Calculated properties

Q: What does DFT-r2SCAN give for Y5Zn in No. 123?
A: The formation enthalpy is -0.1 eV/atom.

Q: What does DFT-r2SCAN give for Ti3RhZn2 in No. 99?
A: The mean atomic volume is 15 Å^3/atom.

Q: What does r2SCAN+rVV10 give for LaGaSb2 in No. 20?
A: The ε2^inter(3 eV) is 20 and the ε2^inter(5 eV) is 9.8.

Task: estimate the DFT-r2SCAN result for Sr2EuAmO6 in No. 14.
Answer: formation enthalpy -3.0 eV/atom

Q: What does r2SCAN+rVV10 give for Ca2YHfBi4 in No. 10?
A: The DOS(EF) (with SOC) is 0.25 per eV per atom.

Task: estimate the r2SCAN+rVV10 result for SrPb2US6 in No. 146.
Answer: n-type DOS effective mass 32 m0, effective density of states for electrons at T = 300 K 4.5e+21 per cm³, gap to the next-higher conduction band 0.26 eV, effective hole mass 3.4 m0, hole density-of-states effective mass 5.8 m0 and effective density of states at the valence band edge at 300 K 3.5e+20 per cm³

Q: What does DFT-r2SCAN give for Ru4O3F9 in No. 1?
A: The average Ru Bader charge is 1.98 e, the average O Bader charge is -0.75 e and the average F Bader charge is -0.63 e.

Task: estimate the DFT-r2SCAN result for BaCa2MgAg4 in R-3m.
Answer: volume-normalized absorption cross section of a small nanosphere in water (400–700 nm) 43 μm²/μm³ and volume-normalized absorption cross section of a small nanosphere in water (700–1350 nm) 4.6 μm²/μm³

Q: What does DFT-r2SCAN give for PtTi3Te6 in No. 148?
A: The 5d-projected local density of states at the Fermi level per eV per platinum atom is 0.38, the 3d-projected local density of states at the Fermi level per eV per titanium atom is 0.98, the 5s-projected local density of states at the Fermi level per eV per tellurium atom is 0.020 and the 5p-projected local density of states at the Fermi level per eV per tellurium atom is 0.20.

Task: estimate the r2SCAN+U result for RbMn(NO2)3 in No. 146.
Answer: average spin moment per Mn atom including induced moments 5 μB

Q: What does DFT-r2SCAN give for Cs3KAu2O in No. 71?
A: The average Cs Bader charge is 0.76 e, the average K Bader charge is 0.80 e, the average Au Bader charge is -0.81 e and the average O Bader charge is -1.46 e.

Q: What does r2SCAN with spin–orbit coupling give for K2CuGeBr5 in Cmc21?
A: The r2SCAN+SOC band gap is 1.32 eV.

Q: What does DFT-r2SCAN give for LaAg2Sn2 in No. 129?
A: The per-atom electron population of the occupied La(5d) states is 2.1, the occupied La 5d band centre relative to EF is -2.05 eV, the per-atom electron population of the occupied La(4f) states is 0.2, the occupied La 4f band centre relative to EF is -1.32 eV, the per-atom electron population of the occupied Ag(4d) states is 9.8 and the occupied Ag 4d band centre relative to EF is -5.26 eV.

Task: estimate the r2SCAN+rVV10 result for In2NbCl6 in P21/c.
Answer: average spin moment per Nb atom including induced moments 1 μB

Q: What does DFT-r2SCAN give for the 193Ir nuclear gamma resonance (NGR) spectrum of LaIr2SnAs in No. 129?
A: The average Mössbauer isomer shift (IS) referenced to iridium metal is -0.32 mm/s.

Task: estimate the DFT-r2SCAN result for Sr5Co2N4 in No. 130.
Answer: second-order elastic constant C11 90.4 GPa, second-order elastic constant C12 40.8 GPa, second-order elastic constant C13 38.2 GPa, second-order elastic constant C33 109 GPa, second-order elastic constant C44 26.7 GPa and second-order elastic constant C66 31.9 GPa